Calculated properties

Formula  Space group  Case  Method  Remark  Result
NbCu3  Pm-3m  -  DFT (PBEsol)  -  density of electronic states g(E) within roughly 0.2 eV on either side of the Fermi level 1.723 states/eV per atom; average electron speed at the Fermi level 2.036 10⁵ m/s
BeMgCd2TeSe3  Cm, monoclinic  -  DFT (PBEsol)  doubtful  orientationally averaged electronic relative permittivity εr,∞ 6.938; mean long-wavelength refractive index 2.634
SrCaSF2  I4mm  1 + 1 superlattice  r2SCAN+D4  doubtful  reciprocal of the direction-averaged inverse hole effective mass 1.023 m_0
TiIr2Au  P4/mmm, tetragonal  at the lattice parameters of TiIr2Cu  r2SCAN meta-GGA  -  phonon-limited basal-plane resistivity at 300 K 12.30 uOhm cm; phonon-limited electrical resistivity ρc at 300 K 15.31 uOhm cm; electron-phonon coupling constant λ 0.273; mean free path of electrons at 300 K 8.750 nm